Simulation summary

When Na2In2SiS6 (space group Cc) is calculated with derived from HSE06, and from the study of self-trapping (r2SCAN+rVV10, with the carrier's self-interaction removed), with any spin-orbit correction, the computed bandgap with any SOC correction, minus the depth of the hole polaron level is 1.96 eV. When NbV3O10 (space group P-4m2) is calculated with derived from HSE06, and from the study of self-trapping (r2SCAN+rVV10, with the carrier's self-interaction removed), with any spin-orbit correction, the computed bandgap with any SOC correction, minus the depth of the hole polaron level is 1.28 eV. We ran derived from HSE06, and from the study of self-trapping (r2SCAN, with the carrier's self-interaction removed), with any spin-orbit correction on GaTaO4 (space group C2/m) and found that its computed bandgap with any SOC correction, minus the depth of the hole polaron level is 3.73 eV. When BaSnS3 (space group Pnma) is calculated with derived from HSE06, and from the study of self-trapping (r2SCAN, with the carrier's self-interaction removed), with any spin-orbit correction, the computed bandgap with any SOC correction, minus the depth of the hole polaron level is 1.31 eV. When Cs2Zn3S4 (space group Ibam) is calculated with derived from HSE06, and from the study of self-trapping (r2SCAN, with the carrier's self-interaction removed), with any spin-orbit correction, the computed bandgap with any SOC correction, minus the depth of the hole polaron level is 3.01 eV. When SnGe2O6 (space group C2/c) is calculated with derived from HSE06, and from the study of self-trapping (r2SCAN, with the carrier's self-interaction removed), with any spin-orbit correction, the computed bandgap with any SOC correction, minus the depth of the hole polaron level is 2.13 eV. When KSH (space group P21/m) is calculated with derived from HSE06, and from the study of self-trapping (r2SCAN+rVV10, with the carrier's self-interaction removed), with any spin-orbit correction, the computed bandgap with any SOC correction, minus the depth of the hole polaron level is 2.24 eV. We ran derived from HSE06, and from the study of self-trapping (r2SCAN, with the carrier's self-interaction removed), with any spin-orbit correction on Sn2SiO6 (space group C2/c) and found that its computed bandgap with any SOC correction, minus the depth of the hole polaron level is 1.72 eV. We ran derived from HSE06, and from the study of self-trapping (r2SCAN, with the carrier's self-interaction removed), with any spin-orbit correction on corundum (Al2O3) and found that its computed bandgap with any SOC correction, minus the depth of the hole polaron level is 5.73 eV. We ran derived from HSE06, and from the study of self-trapping (r2SCAN, with the carrier's self-interaction removed), with any spin-orbit correction on high-temperature BaGeO3 and found that its computed bandgap with any SOC correction, minus the depth of the hole polaron level is 3.29 eV. When Ba4Nb2O9 (space group P63/m) is calculated with derived from HSE06, and from the study of self-trapping (r2SCAN, with the carrier's self-interaction removed), with any spin-orbit correction, the computed bandgap with any SOC correction, minus the depth of the hole polaron level is 2.76 eV. When GeF2 (space group P212121) is calculated with derived from HSE06, and from the study of self-trapping (r2SCAN+rVV10, with the carrier's self-interaction removed), with any spin-orbit correction, the computed bandgap with any SOC correction, minus the depth of the hole polaron level is 2.18 eV. We ran derived from HSE06, and from the study of self-trapping (r2SCAN+rVV10, with the carrier's self-interaction removed), with any spin-orbit correction on C6H9AsO6 (space group R3c) and found that its computed bandgap with any SOC correction, minus the depth of the hole polaron level is 4.40 eV. When tetragonal PrVO4 (space group I41/amd) is calculated with derived from HSE06, and from the study of self-trapping (r2SCAN, with the carrier's self-interaction removed), with any spin-orbit correction (remark: 4f levels left out), the computed bandgap with any SOC correction, minus the depth of the hole polaron level is 3.61 eV. We ran derived from HSE06, and from the study of self-trapping (r2SCAN+rVV10, with the carrier's self-interaction removed), with any spin-orbit correction on C6H6ON2S2 (space group P21/c) and found that its computed bandgap with any SOC correction, minus the depth of the hole polaron level is 1.78 eV. We ran derived from HSE06, and from the study of self-trapping (r2SCAN, with the carrier's self-interaction removed), with any spin-orbit correction on CuGa5Te8 (space group P-42m) and found that its computed bandgap with any SOC correction, minus the depth of the hole polaron level is 0.69 eV. We ran derived from HSE06, and from the study of self-trapping (r2SCAN, with the carrier's self-interaction removed), with any spin-orbit correction on BiSc3O6 (space group R-3) and found that its computed bandgap with any SOC correction, minus the depth of the hole polaron level is 1.72 eV. We ran derived from HSE06, and from the study of self-trapping (r2SCAN+rVV10, with the carrier's self-interaction removed), with any spin-orbit correction on Ba2SrI6 (space group P-62m) and found that its computed bandgap with any SOC correction, minus the depth of the hole polaron level is 1.93 eV. When perovskite YGaO3 (space group Pnma) is calculated with derived from HSE06, and from the study of self-trapping (r2SCAN, with the carrier's self-interaction removed), with any spin-orbit correction, the computed bandgap with any SOC correction, minus the depth of the hole polaron level is 4.03 eV. When ZnAlON (space group Pmc21) is calculated with derived from HSE06, and from the study of self-trapping (r2SCAN, with the carrier's self-interaction removed), with any spin-orbit correction, the computed bandgap with any SOC correction, minus the depth of the hole polaron level is 2.73 eV. We ran derived from HSE06, and from the study of self-trapping (r2SCAN, with the carrier's self-interaction removed), with any spin-orbit correction on LaBN2 (space group P-1) and found that its computed bandgap with any SOC correction, minus the depth of the hole polaron level is 2.65 eV. We ran derived from HSE06, and from the study of self-trapping (r2SCAN, with the carrier's self-interaction removed), with any spin-orbit correction on LiZnBO3 (space group Cc) and found that its computed bandgap with any SOC correction, minus the depth of the hole polaron level is 3.83 eV. We ran derived from HSE06, and from the study of self-trapping (r2SCAN, with the carrier's self-interaction removed), with any spin-orbit correction on TeO3 (space group R-3c) and found that its computed bandgap with any SOC correction, minus the depth of the hole polaron level is 1.56 eV. When Sr3Ga2O6 (space group P21) is calculated with derived from HSE06, and from the study of self-trapping (r2SCAN, with the carrier's self-interaction removed), with any spin-orbit correction, the computed bandgap with any SOC correction, minus the depth of the hole polaron level is 2.64 eV. We ran derived from HSE06, and from the study of self-trapping (r2SCAN, with the carrier's self-interaction removed), with any spin-orbit correction on cubic perovskite BaZrO3 and found that its computed bandgap with any SOC correction, minus the depth of the hole polaron level is 3.32 eV. We ran derived from HSE06, and from the study of self-trapping (r2SCAN+rVV10, with the carrier's self-interaction removed), with any spin-orbit correction on AgCSO3F3 (space group R-3) and found that its computed bandgap with any SOC correction, minus the depth of the hole polaron level is 2.68 eV. We ran derived from HSE06, and from the study of self-trapping (r2SCAN, with the carrier's self-interaction removed), with any spin-orbit correction on Li4TiO4 (space group Cmcm) and found that its computed bandgap with any SOC correction, minus the depth of the hole polaron level is 4.75 eV. We ran derived from HSE06, and from the study of self-trapping (r2SCAN, with the carrier's self-interaction removed), with any spin-orbit correction on Ag2Al2TeS3 (space group C2) and found that its computed bandgap with any SOC correction, minus the depth of the hole polaron level is 2.18 eV. We ran derived from HSE06, and from the study of self-trapping (r2SCAN, with the carrier's self-interaction removed), with any spin-orbit correction on delafossite LaCuO2 (space group R-3m) and found that its computed bandgap with any SOC correction, minus the depth of the hole polaron level is 2.83 eV. When AgC3O5N5 (space group P21/c) is calculated with derived from HSE06, and from the study of self-trapping (r2SCAN, with the carrier's self-interaction removed), with any spin-orbit correction, the computed bandgap with any SOC correction, minus the depth of the hole polaron level is 1.65 eV. We ran derived from HSE06, and from the study of self-trapping (r2SCAN, with the carrier's self-interaction removed), with any spin-orbit correction on ilmenite-type LiNbO3 and found that its computed bandgap with any SOC correction, minus the depth of the hole polaron level is 3.34 eV. We ran derived from HSE06, and from the study of self-trapping (r2SCAN, with the carrier's self-interaction removed), with any spin-orbit correction on GaNbO4 (space group C2/m) and found that its computed bandgap with any SOC correction, minus the depth of the hole polaron level is 3.32 eV.